With rev-vdW-DF2, we obtain for the band of the Ga-H stretch of GaH bonded to three N (2 modes per cell) at the reacting site before the step H* + H* → H2(g) (at two neighbouring top atoms (Ga-H and Ga-H); with H on three top atoms in four) on H-covered GaN(0001) (1.0 nm² cell) (remark: not checked against measurements) an out-of-plane IR intensity per cell of 50 km/mol.

With HSE06 ΔSCF on r2SCAN+rVV10 geometries, we obtain for a C atom (in C5H2F6O2; bonded to 3 F and C; C-F 1.34 Å, C-C 1.52 Å) of reacted hexafluoroacetylacetone (enol) (inserted into a surface Si-Si bond) on Si(100)-(2×1), with one F on each dimer atom (coverage 0.85 per nm²) (remark: its lab check passed, but had no case like this; other products may be lower) a C 1s core-level binding energy (CLBE, from the surface's pre-adsorption vacuum level, aligned to one measured peak) of 298.02 eV.

With r2SCAN on HSE06 geometries, we obtain for Ba on Hf's site next to Ti on Hf's site in monoclinic HfO2 (P21/c) (charge -3, spin 1/2, about C1 symmetry, nucleus: Hf with 7 O at 2.03 to 2.26 Å, 3.34 Å from the atom with the most spin) (remark: hardly checked against measurements for such a metal; the isotropic part lacks core polarization) a Hf-177 isotropic HFCC of 5.81 MHz and a ¹⁷⁷Hf anisotropic hyperfine parameter b (A∥ = a + 2b) of 0.33 MHz.

Calculations on a nearest-neighbor V<sub>O</sub>–V<sub>O</sub> pair in tetragonal zirconium silicate (I4<sub>1</sub>/amd) (charge -3, spin 1/2, about C1 symmetry, nucleus: Zr with 6 O at 2.13 to 2.72 Å and 1 Zr at 3.09 Å, 3.09 Å from the atom with the most spin) with PBEsol on HSE06 geometries (remark: not checked against measurements) yield an e²qQ/h (⁹¹Zr) of -38.5 MHz.

Calculations on P<sub>i</sub> in galena (lead sulfide) with hybrid DFT (HSE06) yield a nearest-neighbor P-S distance (charge state +3) of 2.07 angstrom and a nearest-neighbor P-S distance (charge state -1) of 2.06 angstrom.

With hybrid DFT (HSE06), we obtain for substitutional tungsten (W_Ga) near the interface in an amorphous HfO<sub>2</sub>-on-InGa<sub>3</sub>Zn<sub>2</sub>O<sub>8</sub> stack, both layers amorphous (0.9 Å into the amorphous InGa3Zn2O8 from interface 2, at a site bonded to 4 O) (remark: one site in one model) a total spin magnetisation in charge state +1 of 0.00 Bohr magnetons, a W–O bond length, the shortest bond of the W atom, in charge state +1 of 1.772 angstrom and an atomic charge of W in the intrinsic atomic orbital basis, charge state +1 of 1.59 e.

Calculations on an O atom (bonded to 3 In and 1 Zn; 3.36 Å from the defect) at interstitial H (charge -1; as a hydroxyl; nearest metals Zn at 2.6 Å, In at 2.9 Å, In at 2.9 Å, Ga at 3.0 Å and In at 3.1 Å) in amorphous mixed oxide of indium, gallium and zinc in the atomic proportions 3:1:1 with DFT (r2SCAN) (remark: not checked against measurements; a learned potential made the glass; it may ionize in a larger cell; metals trap two of the electrons, and in HSE06 such forms are almost never as stable as charge +1; without the cell's charged background, about 0.2 eV higher per unit of positive charge; with the core hole its sign may differ) yield an initial-state oxygen 1s core-electron binding energy minus its mean value in the film without defects of 0.00 eV and a ΔE<sub>B</sub>(O 1s, initial state) with respect to the same site in the defect-free cell of -0.46 eV.

With HSE06 ΔSCF on r2SCAN+rVV10 geometries, we obtain for an N atom (in a molecule with no bond to the surface; bonded to 2 C and Sn; accepting an H bond from O) of intact adsorbed Sn(NMe2)4 on α-cristobalite SiO2(101) with 2.4 OSiMe3 and 2.4 OH per nm² (coverage 0.61 per nm²) (remark: its lab check passed, but had no case like this; one of several forms of this termination; at best metastable, as a reacted form is lower) a N 1s core-level binding energy (CLBE, from the surface's pre-adsorption vacuum level, aligned to one measured peak) of 403.38 eV.

With r2SCAN+rVV10//rev-vdW-DF2, we obtain for the elementary step CHCO* + * → CHC* + O* on Ir(100) (remark: the same calculation in rev-vdW-DF2 missed its lab check) a forward activation barrier from the adsorbed reactant of 1.57 eV.

With HSE06 on r2SCAN geometries, we obtain for an H atom (no metal; nearest O at 2.62 and 2.70 Å; H at 0.746 Å) at an O vacancy with two H 2.3 and 2.4 Å away (charge +1; as H2; the missing O was bonded to 3 Ga; the metals nearest to the vacant site are Ga at 1.7 Å, Ga at 2.6 Å, Ga at 2.8 Å, Ga at 2.9 Å and Ga at 3.4 Å) in amorphous Ga-Zn-O with Ga:Zn = 5:1 (remark: a learned potential made the glass; this form is never the stable one in HSE06) a spin-up minus spin-down s-electron count in the atomic PAW sphere of 0.003 electrons.

With DD-PBE0 on HSE06 geometries, we obtain for a nearest-neighbor C<sub>B</sub>–C<sub>B</sub> pair in c-boron nitride (charge +1, spin 1/2, about Cs symmetry, nucleus: C with 4 N at 1.42 to 1.52 Å, part of the defect, 2.85 Å from the atom with the most spin) a ¹³C Fermi contact term a of -7.96 MHz, an axial component b of the carbon-13 hyperfine tensor (A∥ = a + 2b) of -0.91 MHz and an atomic spin population (Voronoi partitioning) of 0.005 electrons.

Calculations on GaSb (F-43m) with 6.25% of the Ga atoms replaced by Be (1.1×10²¹ cm⁻³) (periodic array of neutral dopants, at the undoped r2SCAN+rVV10 lattice, no spin-orbit coupling) with HSE06 on r2SCAN geometries (remark: not checked against measurements) yield a conduction band energy at the L point with respect to the CBM in the pristine host of 0.178 eV, a change with doping in the height of the L valley above the conduction band edge of -0.066 eV, a position of the conduction band's Δ minimum (k = 0.81 ΓX) with respect to E<sub>c</sub> before doping of 0.527 eV and a change in E<sub>valley</sub> − E<sub>c</sub> on doping for the conduction valley at k = 0.81 ΓX of -0.097 eV.

With HSE06-D3(BJ)//r2SCAN+rVV10, we obtain for the reaction B(C2H5)3(g) + NH2* → NH(B(C2H5)2)* + C2H6(g) (exchange with a surface group; the two bonds swap partners) at a surface Al atom on AlN(0001) that is otherwise H-covered (H on three top atoms in four, a neighbouring Al bears H, 1.00 nm² cell) (remark: not checked against measurements; includes a rearrangement of the surface; the surface rearranged as it relaxed) an initial-state adsorption energy ΔE<sub>ads</sub> (negative if energetically favourable) of -1.08 eV.

With rev-vdW-DF2, we obtain for an ordered monolayer of the carboxylic acid C19H38O2 (R-COOH → RCOO* + ½ H2, R = octadecyl) on pristine Pd(111) (3.81 molecules per nm², 1 per cell) (remark: r2SCAN+rVV10's magnetism here may be an artefact) a N<sub>gauche</sub> in the tails of 0 per cell, a ⟨N<sub>bonds</sub>⟩ (molecule–surface) of 2 per molecule and an average length of the bonds between the molecule's oxygen and surface palladium of 2.10 angstrom.

With LAK on r2SCAN geometries, we obtain for an In atom (bonded to 5 O at 2.05 to 2.35 Å) in amorphous mixed oxide of indium, gallium and zinc in the atomic proportions 5:1:6 (defect-free, quenched sample 5) (remark: such values missed their lab check, which had only other elements; a learned potential made the glass) a ¹¹⁵In quadrupolar coupling constant C_Q of -225 MHz.

Calculations on a nearest-neighbor Mg<sub>Ga</sub>–V<sub>As</sub> pair in ZB gallium arsenide (charge +1, spin 1/2, about C3v symmetry, nucleus: Ga with 4 As at 2.45 to 2.46 Å, 7.8 Å from the atom with the most spin, mean of 6 alike) with hybrid DFT (HSE06) (remark: this charge is never the stable one; not fully relaxed; rough, as it's sensitive to the k-mesh; the isotropic part lacks core polarization) yield a ⁶⁹Ga principal hyperfine coupling constant (smallest in magnitude) of 12.1 MHz, a gallium-69 hyperfine parameter along the principal axis of second-strongest coupling of 12.5 MHz and a ⁶⁹Ga A-tensor eigenvalue of largest magnitude of 13.5 MHz.

With PBEsol on rescaled r2SCAN geometries, we obtain for one hydrogen atom introduced into the amorphous W<sub>36</sub>Si<sub>14</sub>N<sub>50</sub> structure (in one cell, at the highest saddle of the easiest endless path, with nearby atoms N 1.26, W 1.84, N 2.20 Å away, without zero-point energy) (remark: not checked against measurements; for H in metallic glasses such barriers are mostly above the measured ones; a learned potential made the glass) an E<sub>a</sub>,perm (per atom, vs. H<sub>2</sub> gas) of 0.90 eV and an activation energy for diffusion Q<sub>d</sub> of 1.37 eV.

Calculations on F-covered InP(110) at a coverage of 20.4 F atoms/nm², starting from the clean surface (1.47 nm² cell) with r2SCAN+rVV10 (remark: a rebuilt layer, which a real surface needn't reach) yield a ⟨q<sub>Bader</sub>⟩ before modification, surface P sites taking up 6 added F of -0.82 e and a mean net atomic charge (Bader) after modification, surface P with 6 added F neighbours of 4.02 e.

With RPBE, we obtain for cubic gallium antimonide (F-43m) (in compression along [111], other stresses relaxed) a σ<sub>true</sub> (compression positive) at compressive strain ε = 12% of 9.38 GPa and a σ<sub>true</sub> (compression positive) at compressive strain ε = 14% of 10.5 GPa.

With r2SCAN+rVV10, we obtain for WCl<sub>5</sub> adsorbed at the a-Al<sub>2</sub>O<sub>3</sub> surface with an F density of 7.2 per nm² (coverage 0.90 per nm², intact) (remark: partly dissociated, with a bond stretched by over 18%; one small patch, and a learned potential made the glass; the surface is metastable, as it has a lower form; a bond of the surface opens) a net charge of the adsorbed species by Bader partitioning of -0.56 e, an adsorption-induced change in vacuum level, ΔE<sub>vac</sub> of -0.03 eV and a size of the Hirshfeld-partitioned spin moment on the adsorbed species of 1.00 Bohr magnetons.

With transition-state theory on ωB97M-V//r2SCAN+rVV10, we obtain for the reaction OH* + EtOH → OEt* + H2O (surface group's replacement) on hydroxylated (010) surface of β-Ga<sub>2</sub>O<sub>3</sub> with terminal and bridging OH densities of 5.8 and 5.8 nm⁻², respectively (1.37 nm² cell) (remark: not checked against measurements; the barrier may be largely the molecule's release from another site; the products lie above the transition state) a log₁₀ of the rate of crossing the barrier from the gas, per free site, in s⁻¹, at p = 1 Torr and T = 200 °C of 3.7, a log₁₀ of the rate of crossing the barrier from the gas, per free site, in s⁻¹, at p = 1 Torr and T = 300 °C of 3.2, a log₁₀ of the rate of crossing the barrier from the gas, per free site, in s⁻¹, at p = 1 Torr and T = 400 °C of 2.8, a log10[k(100 °C)/s⁻¹], starting from the adsorbed state of 3.0, a log10[k(200 °C)/s⁻¹], starting from the adsorbed state of 5.1 and a log10[k(300 °C)/s⁻¹], starting from the adsorbed state of 6.4.

With r2SCAN+rVV10, we obtain for the etch step (*Ge)(*GeF)GeF2 + Br(g) → (*Ge)GeBrF2 + *GeF• (Br• breaking the Ge-Ge chain bond; once the site has reacted with 1 F2) on (110) surface of germanium with one F atop every top-layer Ge atom (1.36 nm² cell) (remark: this method missed its lab check on barriers; no saddle was found; semilocal DFT tends to lower or remove radicals' barriers) a reaction barrier with respect to the path's starting point of 0.00 eV.

Calculations on a shorted capacitor of polar (Pca21) Hf0.5Zr0.5O2 (111) between Rh(111) electrodes (6 cation planes thick, ordered alloy, fcc Rh strained to fit the film, abrupt single-domain model, polarization counted from cubic fluorite, with 1 O added for each outermost cation at its top interface, polarized away from the top interface, at the interface that the polarization points toward) with r2SCAN+rVV10 (remark: not checked against measurements) yield an areal number density of film Hf to electrode Rh contacts of 13.3 per nm², a smallest interatomic separation between film-side Hf and electrode-side Rh of 2.93 angstrom and a mean contact distance d(Hf_film–Rh_electrode) of 3.28 angstrom.

With ωB97M-V/SMD//B3LYP-D4, we obtain for the second intermediate in the aqueous cleavage of the Si-H bond of SiH2(NH2)-H (a cluster model of hydrogen-rich nitride or polysilazane) by HF (3 further explicit waters, etchant at 1 mol/L, associative path; at this point: adduct) a Wiberg bond index (WBI) for the Si-H bond to the departing group of 0.84, a partial charge on the central Si from IAO population analysis of 1.01 e and a leaving H atom charge (IAO) of -0.25 e.

With G0W0@ωB97X-D3(BJ)//ωB97X-D3(BJ), we obtain for gaseous Ru(PhEt)(C4H6) (name: (butadiene)(ethylbenzene)ruthenium) (remark: not checked against measurements) an ionization energy of occupied level 7, counted from the highest, degenerate levels grouped of 10.6 eV, an ionization energy of occupied level 8, counted from the highest, degenerate levels grouped of 12.2 eV, an ionization energy of occupied level 9, counted from the highest, degenerate levels grouped of 12.6 eV, an ionization energy of occupied level 10, counted from the highest, degenerate levels grouped of 13.1 eV, an ionization energy of occupied level 11, counted from the highest, degenerate levels grouped of 13.4 eV and an ionization energy of occupied level 12, counted from the highest, degenerate levels grouped of 14.3 eV.

Calculations on SiH3NMe2 on the bare ZrN(100) surface (coverage 0.73 per nm², intact) with r2SCAN+rVV10 (remark: this method missed its lab check) yield an E<sub>ads</sub> (negative for stable adsorption) of -2.23 eV.

Calculations on the reaction Rh(C2H4)2(acac)* → Rh(C2H4)2* + acac* on Rh(211) precovered with 7.9 NH per nm² (1.78 nm² cell, acac: acetylacetonate) with harmonic transition-state theory on RPBE//rev-vdW-DF2 (remark: may be too fast, as any rise to the separated fragments isn't counted) yield a log10 of the reactive uptake coefficient at 300 °C, excluding site blocking by the layer of -27.6.

Calculations on an O vacancy near the interface of SiO2 on the polar faces of GaN (6.1 Å into the amorphous SiO2 from interface 1, the Ga face, (0001), of GaN against SiO2, total charge 0, reaction: Si-Si + H2 → Si-H + H-Si) with RPBE + transition-state theory with a kT/h prefactor (remark: one path at one site in one model; may include a change elsewhere in the stack; not checked against measurements) yield a decadic logarithm of the forward rate constant in 1/s, corrected for zero-point energy, at 125 °C of -14.9, a decadic logarithm of the forward rate constant in 1/s, corrected for zero-point energy, at 400 °C of -3.3, a log10 k_−1 (k_−1 in s⁻¹, reverse step, ZPE-corrected) at 125 °C of -34.5 and a log10 k_−1 (k_−1 in s⁻¹, reverse step, ZPE-corrected) at 400 °C of -14.9.

Calculations on a C atom (bonded to 2 H, N and C) of intact adsorbed EtNH2 on bare (110) face of RuAl (coverage 1.00 per nm²) with r2SCAN+rVV10 yield a smallest bond length d(C–H) of 1.09 angstrom, a longest C–H bond of 1.10 angstrom, a C-N bond distance of 1.48 angstrom, a carbon–carbon bond length of 1.51 angstrom and a height z (z = 0 at the top heavy atom of the adsorbate-free surface) of 3.2 angstrom.

Calculations on an N dangling bond (backed by two Si and one Ga) with added F near the interface of Si3N4 on the polar faces of GaN (1.3 Å into the amorphous Si3N4 from interface 1, the Ga face, (0001), of GaN against Si3N4) with HISS (remark: one site in one model; the site was built around H, so may be tight; a lower structure may be missing; the passivant also bonds to other atoms; not checked against measurements) yield a binding energy of F in the p-type limit (E<sub>F</sub> at the GaN VBM, free-atom reference, positive if bound) of 0.57 eV.

Calculations on rs-AlN with 4.17 cation% Nd (stress-free, one quasi-random Al46Nd2N48 cell) with DFT (PBEsol) (remark: the same calculation in HSE06 missed its lab check; 4f levels left out) yield a calculated band gap (counting any defect levels) of 3.7 eV.

With r2SCAN+rVV10, we obtain for a top Cr atom (originally bonded to 5 F) carrying 2 hfac (the surface has 2 F fewer) on CrF<sub>3</sub>(01-12) (5-fold-coordinated site) (1.27 nm² cell) (remark: a state may be metastable) a Bader charge of the Cr atom of 2.06 e, a total Bader charge of the ligands of -1.26 e, a Δz(Cr), outward positive of 0.20 angstrom, a shortest Cr-surface bond distance, d<sub>min</sub> of 1.88 angstrom and a number of surface bonds retained by the Cr atom of 4.